HSE gives In2MgS2Se2 (C2) a V/N of 27.2 A^3/atom.
SOGGA gives AsKNaRb (P6_3mc) (on the lattice of RbKNaSb) a polycrystalline shear modulus in the Voigt-Reuss-Hill approximation of 5.12 GPa, an isotropic Young's modulus in the Voigt–Reuss–Hill (VRH) scheme of 12.67 GPa, a stiffness matrix element C11 of 16.38 GPa, a stiffness matrix element C12 of 6.66 GPa, a stiffness matrix element C13 of 5.25 GPa and a stiffness matrix element C33 of 8.95 GPa.
GGA-PBEsol gives FeNi9Pd2 (P4/mmm) a DOS near EF (about ±0.4 eV) of 1.241 states/eV per atom, a spin polarization near EF of -58.87 % and a largest atomic spin magnetic moment of 2.800 μ_B.
r²SCAN gives Br5GaNa4 (C2/m) a harmonic average of the effective mass of holes over crystal directions of 1.544 m0.
r²SCAN gives Sn5SeTe4 (R-3m) a calculated band gap of 0.00 eV.
GGA-PBEsol gives Al4CuIr3 (P2/m) a DOS near EF (about ±0.2 eV) of 0.346 states/eV per atom.
r2SCAN0 gives C22H14N2 (P2_1/c) a calculated direct gap Eg,dir of 3.696 eV.
r²SCAN gives In2B4AsPSb4 (Cm) an average B-site bond length (4 nearest neighbors) of 2.163 Å.
mBJ gives YLuGe2O7 (C2) (remark: doubtful) a harmonic average of the effective mass of holes over crystal directions of 4.164 m0.
DFT-LDA predicts that Al6CuPt (P-6m2) (remark: doubtful: it includes the strain energy of another functional's geometry) has an enthalpy of formation of -0.24 eV per atom.
HSE gives CuMo (R-3m) a calculated band gap of 0.00 eV.
HSE gives BrCl2Rb (R-3m) (+1% biaxial strain in the (0001) plane) a V/N of 32.7 A^3/atom.
HISS gives Ta5Al (C2/m) (at 6 GPa) a calculated band gap of 0.00 eV.
GGA-PBEsol predicts that W2Pd2AgAu (Imma) (at 12 GPa) has a V/N of 14.8 A^3/atom.
HSE predicts that Al5CoNi4 (P3m1) (at 4 GPa) has a calculated band gap of 0.00 eV.
mTASK predicts that Pb5Si4C3 (Pm) (at 1 GPa) has a calculated band gap of 0.00 eV.